Simulation summary

| Crystal | Symmetry | System | Functional | Remark | Theoretical band gap [eV] | observed |
|---|---|---|---|---|---|---|
| carbon tetrabromide | Fdd2, orthorhombic | - | v2-sregTM | - | 2.81 | - |
| orthorhombic perovskite MgTiO3 | Pnma | - | HSE06 | - | 3.96 | MgTiO3 (geikielite, R-3): band gap 3.7 eV |
| C16Co2F24S8 | P-1, triclinic | - | LDA | - | 0.59 | - |
| Li2PdSr | Cmcm, orthorhombic | - | HSE06 | - | 0.00 | - |
| Ir3RuS8 | R-3, rhombohedral | - | revTPSS | - | 0.00 | - |
| La2MgO5Pb | Immm, orthorhombic | - | LDA | - | 1.60 | - |
| Cr3Pt13 | Amm2, orthorhombic | - | HSE06 | not the ground state | 0.00 | - |
| O6PbSrTe | P312, trigonal | on the lattice of SrSnTeO6 | rSCAN | - | 2.77 | - |
| Hf2NiSi2 | C2/m, monoclinic | +1.2% biaxial strain in the (001) plane | AM05 | - | 0.00 | - |
| MgS4V2 | Imm2, orthorhombic | at 4 GPa | r²SCAN | - | 0.35 | - |
| SrGeV2O8 | P-3 | - | MVS | - | 3.67 | - |
| Al3CNP2Si | P1, triclinic | - | r²SCAN | - | 0.17 | - |
| NiPt5Zn4 | P4/mmm | - | PBEsol | - | 0.00 | - |
| CdMgTe2 | Amm2, orthorhombic | +2% uniaxial strain along [010] | optB88-vdW | - | 1.24 | - |
| AuBiCo6In4 | P3m1, trigonal | - | r²SCAN | - | 0.00 | - |
| Cu2Hf | I4/mmm, tetragonal | - | rVV10 | - | 0.00 | - |
| AuTe2Tl | I-42d, tetragonal | - | r²SCAN | - | 0.00 | - |
| Al2Ga6N5Sb3 | R3m, rhombohedral | - | HSE06 | - | 0.00 | - |
| C9H6AuClN3PS3 | P-1, triclinic | at 4 GPa | HISS | - | 4.00 | - |
| F3H3Mo | R3m, rhombohedral | - | GW (G₀W₀@PBE) | - | 4.56 | - |
| Ba2LaNbO6 | C2/m, monoclinic | +1.5% shear strain between [010] and [100] | HSE06 | - | 4.64 | - |
| scandium oxide | Pbca, orthorhombic | - | HSE06 | - | 5.72 | Sc2O3 (cubic, Ia-3): band gap 6.0 eV |
| stannite CuInMn2Se4 | - | +0.5% uniaxial strain along [110] | LC-ωPBE | - | 6.44 | - |
| AgCs3H4 | Imm2, orthorhombic | - | N12-SX | - | 2.97 | - |